- MgSnI4 (P-31m): r2SCAN+rVV10 magnetization M 0.00 μ_B/atom
- Si: silicon with 4 Si added, in charge state +2, structure 89be7d: PBEsol ΔE vs. initial structure -0.28 eV
- Pa2NiIn4Te2 (I4/mmm), (001) surface: PET-MAD, on a structure that it relaxed and DFT didn't OH adsorption energy from relaxation with a machine-learned potential -1.61 eV
- YPt₂Si₂ (P4/nmm), Hᵢ: r2SCAN binding energy of a single interstitial H atom -0.55 eV, ΔV_rel(H_i) 1.9 Å³, M_tot(host cell + one H atom) − M_tot(host cell) 0.00 Bohr magnetons